Calculated properties

interstitial hydrogen close to the interface of SiO2 with the (001) face of silicon (model 3) (depth of 1.3 Å in amorphous SiO2 from interface 1, 1 Si neighbor(s) in charge state +1, 1 Si neighbor(s) in charge state -1) was studied in TASK (remark: one site in one model; shallow levels aren't counted), where its charge state of lowest formation energy over the whole Si band gap equals 1 e. Within TASK, a Si monovacancy near the interface between Si3N4 and Si(111) (1.7 Å on the Si side of interface 1, site bonded to 4 Si atoms) (remark: one site in one model; shallow levels aren't counted; the defect moves or rebonds away from this site) is found to have a charge state of lowest formation energy over the whole Si band gap of 0.00 e. interstitial O in the Al2O3/Si(001) interface region (5.2 Å into the amorphous Al2O3 from interface 2, the lower (001) face of Si against Al2O3, bonded to 2 Al + 1 O at charge 0, bonded to 3 Al at charge -2) was studied in HISS (remark: one site in one model; shallow levels aren't counted; its depth differs with its charge), where its charge state of lowest formation energy over the whole Si band gap equals -2 e. the O interstitial near the interfaces of a HfO2/SiO2/Si(001) gate stack (0.6 Å into the Si from interface 1, the upper (001) face of Si against SiO2, bonded to 2 Si at charge 0) was studied in HSE06 (remark: one site in one model; shallow levels aren't counted; the defect moves or rebonds away from this site), where its charge state of lowest formation energy over the whole Si band gap equals 0.00 e. A Si dangling bond (backed by three Si, a centre of the Pb family) with added Br near the interface of Si(001) surface covered with Si4O5N2 (at a depth of 0.9 Å in the Si from interface 1) was studied in HSE06 (remark: one site in one model; shallow levels aren't counted; a lower structure may be missing), where its charge state of lowest formation energy over the whole Si band gap equals 0.00 e. Within HSE06, interstitial O near the interface of Si2N2O on Si(001) (0.6 Å into the Si from interface 2, bonded to 2 Si at charge 0, bonded to 2 Si at charge -2) (remark: one site in one model; shallow levels aren't counted; the defect moves or rebonds away from this site) is found to have a charge state of lowest formation energy over the whole Si band gap of 0.00 e. the O interstitial near the interfaces of a Hf0.5Zr0.5O2/SiO2/Si(001) gate stack (0.6 Å into the Si from interface 1, the upper (001) face of Si against SiO2, bonded to 2 Si at charge 0) was studied in TASK (remark: one site in one model; shallow levels aren't counted; the defect moves or rebonds away from this site), where its charge state of lowest formation energy over the whole Si band gap equals 0.00 e.